Calculated properties

Os (No. 194), I1 stacking fault on (0001), εzz = −3% (z ∥ plane normal), enthalpy at the corresponding fixed σzz | RPBE on r²SCAN geometries (remark: not checked against measurements) | fault energy per unit area: 495 mJ/m²
e + CI4 → I + CI3+ + 2e (dissociative ionization, gas phase) | r²SCAN-D4//ωB97X-D3(BJ) | thermochemical threshold at 0 K: 8.76 eV
N2H4* → NH2NH* + H* on Mo(110) already carrying 7.1 × 10¹⁴ F adatoms/cm², periodic surface cell of 1.12 square nanometres | harmonic transition-state theory on optB88-vdW//rev-vdW-DF2 (remark: the same calculation in rev-vdW-DF2 missed its lab check on clean surfaces' barriers; the layer rearranges into a higher form than its reference, and a lower one may exist) | log10(kf/s⁻¹) at 200 °C: 4.8 | log10(kf/s⁻¹) at 300 °C: 6.3 | log10(kf/s⁻¹) at 400 °C: 7.3 | log10(k_rev/s⁻¹) at 300 °C, per site at unit coverages: -0.2
OH-terminated m-HfO2(-111) (terminal OH: 2.3 nm⁻², bridging OH: 2.3 nm⁻²), F atom (bonded to C, and to Hf of the surface) of intact adsorbed CHF3, θ = 0.76 nm⁻² | HSE06 ΔSCF on r²SCAN+rVV10 geometries (remark: not checked against measurements) | F 1s core-electron binding energy shift (ΔCEBE) relative to F bound to C in an isolated CHF3 molecule: -1.20 eV
the reaction cyclo[C(CH2CH3)(SiCl)CHCHCHCH]* → (EtCp)* + SiCl* on Ru/Si-terminated CsCl-type RuSi(110) | harmonic transition-state theory on rev-vdW-DF2 (remark: this method missed its lab check on barriers) | log10(kf/s⁻¹) at 200 °C: 6.6 | log10(kf/s⁻¹) at 300 °C: 7.8 | log10(kf/s⁻¹) at 400 °C: 8.7 | log10(k_rev/s⁻¹) at 300 °C, per site at unit coverages: 7.9
vacancy-compensated Pbcn-HfO2 containing 12.5 at.% Al and 6.25 at.% Ge on a cation basis with 3.12% of its O sites empty, 0 GPa, Hf26Al4Ge2O62 quasirandom supercell, single configuration | HSE06 on r²SCAN+rVV10 geometries (remark: not checked against measurements; the polar phase is strongly distorted) | HOMO offset relative to the polar orthorhombic Pca2_1 phase, with levels aligned at the anions: -0.17 eV | CBO with respect to the polar Pca21 phase, aligned at the anions: -0.50 eV
rearranged form of α-cristobalite SiO2(101) with NH2, after replacing 4.9 NH2 per nm² by Cl, reaction NH2(surface) + HCl(g) → Cl(surface) + NH3(g), 1.63 nm² cell | RPBE//r²SCAN+rVV10 (remark: not checked against measurements; the surface is metastable, as it has a lower form) | mean reaction energy between zero coverage and this coverage: -0.32 eV | incremental reaction energy, averaged from 3.7 per nm² up to this coverage: -0.27 eV
the gas-phase dissociative ionization e⁻ + Ga(allyl) → Ga + allyl⁺ + 2 e⁻ | ωB97M-V//ωB97X-D3(BJ) (remark: not checked against measurements) | thermochemical threshold at 0 K: 10.26 eV
Ge(100)-(2×1) with coadsorbed OH and H (one pair per dimer, all OH along one edge of the dimer row), band of the rock of CH2 bonded to C and N (mixed with the rock of CH3 bonded to C; rock of CH3 bonded to N; the higher in wavenumber of 2 such; 2 modes per cell) at the reacting site after the step O-H* + Hf(NEtMe)4 → O-Hf(NEtMe)3* + HNEtMe, slab model with a cell area of 1.3 nm² | DFT-PBEsol (remark: the product may have lower forms) | mean harmonic wavenumber weighted by IR intensity: 1113 cm⁻¹
fourth transition state in the aqueous cleavage of the Ge-O bond of Ge(OH)2F-OSiH3 (a cluster model of SiGe's oxide) by HF, 3 further explicit waters, etchant at 1 mol/L, associative path; at this point: H transfer | B3LYP-D4/C-PCM | length of the Ge–O bond to the leaving group: 1.937 Å | magnitude of the imaginary frequency ν‡: 517 cm⁻¹
amorphous-phase Al2O3, θ(F) = 7.2 nm⁻², reaction Al(CO)2* + 3 F* → Al vacancy + AlF3(CO)2(g) at a top Al atom (originally bonded to 2 O and 2 F), in-plane supercell area: 1.11 nm2 | RPBE//r²SCAN+rVV10 (remark: not checked against measurements; a state may be metastable; one patch of a glass that a learned potential made; the surface is metastable, as it has a lower form) | desorption energy of the volatile etch product: -0.52 eV
wurtzite AlN, barium-on-aluminum substitution (Ba(Al)), q = -1, defect density 1×10²⁰ cm⁻³, without phonon-carrier scattering, orientational average | HSE06 (partly with r²SCAN force constants) + T-matrix and Boltzmann transport (remark: the same calculation in r2SCAN missed its lab check on dopants that give free carriers; the defect's scattering is probably a little low; from a small supercell, whose images affect the defect strongly) | reduction in lattice thermal conductivity at 300 K: 71 % | defect contribution to the thermal resistivity at 300 K: 7.1 m K/kW
gaseous GaFI⁺, singlet, cation of: fluoroiodogallium | ωB97X-D3(BJ) | internuclear separation R(Ga–F): 1.681 Å | internuclear separation R(Ga–I): 2.331 Å | F–Ga–I valence angle: 180 deg
a bilayer of PtSSe (S-Pt-Se from the bottom) on H-MoTe2 in AbA BcA stacking, sites lettered from the bottom, anions in capitals, strained to a common lattice | optB86b-vdW (remark: not checked against measurements) | dipole potential step (upper vacuum relative to lower vacuum): 176.9 mV | in-plane rigid-layer mode frequency: 21.1 cm⁻¹ | rigid-layer breathing mode frequency: 27.6 cm⁻¹
diamond cubic Si (No. 227), vacancy–arsenic defect pair (Vac(Si)–As(Si)), charge 0, spin 1/2, about Cs symmetry, nucleus: Si with 4 Si at 2.34 to 2.38 Å, 5.91 Å from the atom with the most spin, mean of 2 alike | hybrid DFT (HSE06) (remark: the isotropic part lacks core polarization) | ²⁹Si principal hyperfine coupling constant (smallest in magnitude): -13.9 MHz | intermediate-magnitude principal value of the ²⁹Si hyperfine tensor: -14.1 MHz | silicon-29 hyperfine interaction along the principal axis of strongest coupling: -23.6 MHz
gaseous B(NMe2), name: (dimethylamido)boron | ωB97M-V//ωB97X-D3(BJ) (remark: not checked against measurements) | adiabatic ionisation potential (AIP): 8.43 eV